compound & system & theory & remark & result \\
\hline
amorphous TiO2 with 4.1 OH per nm² & reaction O-H* + Ru(EtCp)2 → O-Ru(EtCp)* + EtCpH (Ru(EtCp)2 = bis(ethylcyclopentadienyl)ruthenium) at a full inhibitor layer of 3-hexyne (bound by hexyne + H* → C6H11*; 2.7 per nm²), 1.46 nm² cell & optB88-vdW//r2SCAN+rVV10 & not checked against measurements; one patch of a glass that a learned potential made; the separated products may be too high & ΔEr for non-interacting reactants going to non-interacting products 1.84 eV \\
amorphous SiBCN with 8 at.% H (Si28B24N54C8H10 model) & reaction B-N + H2O → B-OH + H-N of one molecule with one B-N bond, at one 1.44 Å bond picked for a low product, with the attacked B bonded to 2 N and 1 C, and the leaving N to 1 H and 2 B at angles of 104° and 114° to the bond, with the molecule beside it, before it reacts & r2SCAN+rVV10 & the glass is a bond-switching model & distance between the attacked B and the leaving N 1.43 Å; d(B–O) between the attacked atom and the O from the molecule 2.88 Å; distance between the O of the molecule and the transferred H 0.98 Å; d(N_leaving–H_transferred) 3.38 Å \\
amorphous InGaZnO4 (cooled at 3 K/ps) & O atom (bonded to 1 In and 2 Ga; to 2 In and 1 Ga without the defect; 2.91 Å from the defect) at interstitial H (charge -1; as a hydroxyl; nearest metals Ga at 2.2 Å, In at 2.5 Å, Zn at 2.6 Å, Ga at 2.7 Å and Ga at 2.8 Å) & LAK on r2SCAN geometries & such values missed their lab check; a learned potential made the glass; it may ionize in a larger cell; metals trap two of the electrons, and in HSE06 such forms are almost never as stable as charge +1; includes a lasting rearrangement of the glass & ¹⁷O quadrupole coupling constant (C_Q) 4.88 MHz \\
tungsten adatoms on the (110) face of tungsten & slab cell with a surface area of 1.14 nm² & rev-vdW-DF2 & not checked against measurements; at best metastable in rev-vdW-DF2; a forced packing, past saturation & average formation energy per adsorbate at a coverage of 14.9 nm⁻², relative to bulk W 0.31 eV \\
bare ruthenium(0001) & reaction HfCl4 → HfCl3* + Cl* at a full inhibitor layer of 3-hexyne (bound by hexyne → C6H9* + ½ H2; 3.2 per nm²), less one molecule per cell,, supercell area 1.57 nm², p_gas = 10 Pa & transition-state theory on rev-vdW-DF2//r2SCAN+rVV10 & not checked against measurements; from a constrained structure, not a true saddle; the top may be a constrained point on the way into the layer; with estimated vibrations & Arrhenius activation energy of the surface reaction starting from the adsorbed state at 250 °C 0.39 eV; log10(k/s⁻¹) from the adsorbed state at 250 °C 9.2; log10(k_−1/s⁻¹) for the reverse step at 250 °C 3.4; log10 of the forward rate per site in s⁻¹ at 250 °C, ignoring the reverse reaction -0.8 \\
amorphous HfO2 with 6.7 OH per nm² & reaction O-H* + MoOF4 → O-MoOF3* + HF, 1.19 nm² cell, gas at 10 Pa & transition-state theory on ωB97M-V//r2SCAN+rVV10 & r2SCAN+rVV10 missed its lab check on sticking probabilities; includes a rearrangement of the surface; one patch of a glass that a learned potential made; the adsorbed molecule has a nearly broken bond; the products lie above the transition state; the saddle covers only part of the step & Arrhenius activation energy of the surface reaction starting from the adsorbed state at 250 °C 0.94 eV; log10(k/s⁻¹) from the adsorbed state at 250 °C 3.8 \\
amorphous phase of In-Ga-Zn-O with 2:2:1 cation stoichiometry & O atom (bonded to 1 In, 2 Ga and 1 Zn; 3.29 Å from the defect) at interstitial H (charge -1; as a hydroxyl; nearest metals Ga at 2.6 Å, In at 2.6 Å, Ga at 2.6 Å, In at 2.7 Å and Ga at 3.1 Å) & LAK on r2SCAN geometries & such values missed their lab check; a learned potential made the glass; it may ionize in a larger cell; metals trap two of the electrons, and in HSE06 such forms are almost never as stable as charge +1 & ¹⁷O quadrupole coupling constant (C_Q) 3.49 MHz \\
amorphous SiO2 with 4.1 Si-CH3 per nm² & etch step (*O)2Si(CH3)2 + HF(g) → (*O)SiF(CH3)2 + *OH (HF breaking the Si-O back bond), at the Si that starts bonded to O at 1.64, O at 1.65, C at 1.84 and C at 1.85 Å, whose 1.65 Å bond breaks, 1.45 nm² cell & HSE06-D3(BJ)//r2SCAN+rVV10 with a ωB97M-V cluster correction & not checked against measurements; one patch of a glass that a learned potential made; one site of one small amorphous model & ΔE_ads prior to reaction (< 0 when bound) -0.39 eV \\
wz-CoO(0001) with 5.7 bridging OH nm⁻², as a model of the native oxide on cobalt & reaction HfCl4 → HfCl3* + Cl* at a full inhibitor layer of acetic acid (bound by AcOH + OH* → C2H3O2* + H2O; 5.7 per nm²), less one molecule per cell,, supercell area 1.40 nm², p_gas = 10 Pa & transition-state theory on rev-vdW-DF2//r2SCAN+rVV10 & not checked against measurements; from a constrained structure, not a true saddle; this method nearly closes the oxide's gap; with estimated vibrations & log10(k/s⁻¹) from the adsorbed state at 250 °C 8.3 \\
gaseous Ge(OEt)4 & name: tetraethoxygermane & binary-encounter-Bethe (BEB) theory on Hartree-Fock orbitals with an ωB97M-V threshold & not checked against measurements & total cross section for ionization by electron impact at 70 eV 29.5 Å²; total cross section for ionization by electron impact at 100 eV 29.4 Å²; total cross section for ionization by electron impact at 200 eV 24.1 Å²; total cross section for ionization by electron impact at 500 eV 14.4 Å²; total cross section for ionization by electron impact at 1000 eV 8.82 Å² \\
amorphous phase of In-Ga-Zn-O with 2:1:2 cation stoichiometry & Zn atom (bonded to 5 O; to 4 O without the defect; 3.10 Å from the defect) at an O vacancy holding two H (charge +2; as one H on metal and a hydroxyl; the missing O was bonded to 1 In, 1 Ga and 2 Zn; nearest metals Zn at 1.8 Å, Zn at 2.0 Å, Ga at 2.2 Å, In at 2.9 Å and Zn at 3.3 Å) & HSE06 on r2SCAN geometries & such values missed their lab check; a learned potential made the glass & ⁶⁷Zn quadrupole coupling C_Q (eQV_zz/h) 25.7 MHz \\
reaction RhCl(CO)2(g) + 4/3 Al(CH3)3(g) → RhAl(s) + 1/3 AlCl3(g) + 2 CO(g) + 4 CH3(g) & - & r2SCAN+rVV10//rev-vdW-DF2 & this method missed its lab check, putting depositions too far uphill & reaction energy (electronic) 3.62 eV; ΔG_rxn (200 °C, each gas at 1 bar) 0.82 eV; ΔG_rxn (300 °C, each gas at 1 bar) 0.33 eV; ΔG_rxn (400 °C, each gas at 1 bar) -0.16 eV \\
(0001) surface of β-Si3N4 with 6.0 OH and 6.0 NH groups per square nanometre & bis(ethylcyclopentadienyl)ruthenium adsorbed on a full inhibitor layer of (dimethylamino)trimethylsilane (bound by SiMe3(NMe2) + H* → SiC3H9* + C2H7N; 2.0 per nm²), less one molecule per cell,, in-plane cell area 1.50 nm² & r2SCAN+rVV10 & the slab has a lower form & minimum interatomic distance between Ru of the adsorbed molecule and H of the substrate surface 2.66 Å; height of the precursor Ru atom above the topmost heavy atom of the undisturbed layer 0.9 Å; q_Bader of the adsorbed molecule 0.05 e \\
surface reaction Al(C2H5)3I_ads → Al(C2H5)2I_ads + C2H5_ads on Al3Ti(110), Al termination & - & optB88-vdW//rev-vdW-DF2 & this method puts whole depositions too far uphill & ΔE of reaction with adsorbates at infinite separation -0.22 eV \\
Hf2Si2O5N2 in non-crystalline form & reaction Hf-O + HF → Hf-F + H-O of one molecule with one Hf-O bond, at one 1.96 Å bond picked for a low product, with the attacked Hf bonded to 6 O, and the leaving O to 2 Hf at an angle of 147° to the bond, before the molecule comes & r2SCAN+rVV10 & a learned potential made the glass & Bader charge on Hf at the site of attack 2.64 e; QTAIM charge of the leaving O atom -1.21 e \\
gaseous Fe(CO)2(NO)2⁺ & doublet, cation of: dicarbonyldinitrosyliron & ωB97X-D3(BJ) & - & charge on the Fe atom from Hirshfeld population analysis (HPA) 0.29 e; Hirshfeld charge per carbonyl ligand 0.24 e; Hirshfeld charge on each nitrosyl ligand 0.12 e; net Hirshfeld spin population at the Fe site 2.76; net spin population on each carbon monoxide ligand by Hirshfeld partitioning 0.04; Hirshfeld spin population on each nitrosyl ligand -0.92 \\
monoclinic gallium oxide & Ca_Ga defect, lowest formation energy configuration for each q & HSEsol & the supercell may bias an open shell's anisotropy; not checked against measurements & strain derivative of the defect formation energy, dE_f/dε, for biaxial tension in the (001) plane, q = +1, EF at the VBM -275 meV/%; ∂E_form/∂ε for [100] uniaxial loading with free lateral relaxation, tensile strain positive, charge +1, Fermi energy at the VBM -71 meV/% \\
bare Mo(110) & surface Mo atom (bonded to H and 10 Mo, and to S of the adsorbate; 0.1 Å above the adsorbate-free surface's top heavy atom) beside reacted PhSH (split into C6H5S (on Mo) and H (on Mo)), coverage 0.89 per nm² & RPBE ΔSCF on r2SCAN+rVV10 geometries & its lab check passed, but had no case like this; other products may be lower & molybdenum 3d5/2 electron binding energy below the Fermi level after calibration against a single experimental peak 227.81 eV; binding energy offset of the molybdenum 3d5/2 photoemission peak from the substrate's own peak -0.09 eV \\
amorphous carbon-doped silicon oxide (SiCOH) with a methyl/Si molar ratio of one third (represented by Si30C10O55H30) & reaction Si-CH3 + HCl → Si-Cl + CH4 of one molecule with one Si-CH3 bond, minimum encountered when sampling such bonds & rev-vdW-DF2 on r2SCAN+rVV10 geometries & barely checked against measurements; the glass is a bond-switching model; probably about 0.2 eV too low, to judge by coupled cluster on molecules & barrier height ΔE‡ relative to the infinitely separated molecule and glass 1.47 eV \\
HfN/Al0.67Sc0.33N/HfN stack in short circuit ((0001)-oriented wurtzite film, N-terminated (111) electrodes) & ferroelectric: 8 cation layers, single domain, ordering: zigzag minority-cation chains, electrodes: rock-salt HfN strained to the ferroelectric, interfaces: abrupt & PBEsol on r2SCAN+rVV10 geometries & the same calculation in r2SCAN+rVV10 missed its lab check; an electrode reconstructed; includes any change in the interface's bonding & ferroelectric modulation of the electron barrier height (polarisation away from minus towards the electrode) 0.72 eV \\
O vacancy with 2 added H near the a-SiO2/a-InGaZnO4 interface (model 2) & 2.3 Å from interface 1 on the amorphous InGaZnO4 side & TASK & one site in one model; the glass itself may hold the carrier; the passivant doesn't stay bonded at the defect; the defect moves or rebonds away from this site; an unsure charge correction; its depth differs with its charge; the same calculation in HSE06 missed its lab check & +4/0 trap level above the valence band edge of amorphous InGaZnO4 2.25 eV \\
amorphous phase of In-Ga-Zn-O with 4:2:3 cation stoichiometry & Ga atom (bonded to 5 O; 3.92 Å from the defect) at an O vacancy holding two H (charge +2; as one H on metal and a hydroxyl; the missing O was bonded to 4 In; nearest metals In at 2.1 Å, In at 2.3 Å, In at 2.6 Å, In at 2.6 Å and In at 3.3 Å) & r2SCAN & such values missed their lab check; a learned potential made the glass & ⁷¹Ga quadrupolar coupling constant C_Q -12.8 MHz; EFG tensor asymmetry 0.55 \\
gas-phase dissociation CH2FCH2⁺ (rearranged) → CH2F⁺ + CH2 & parent molecule: 2-fluoroethyl radical & ωB97M-V//ωB97X-D3(BJ) & not checked against measurements & dissociation energy at 0 K 5.66 eV \\
gas-phase dipolar dissociation e⁻ + AlCl(NH3) → AlCl⁻ + NH3⁺ + e⁻ & - & B2GP-PLYP-D3(BJ)//ωB97X-D3(BJ) & not checked against measurements & thermodynamic threshold energy at 0 K 10.39 eV \\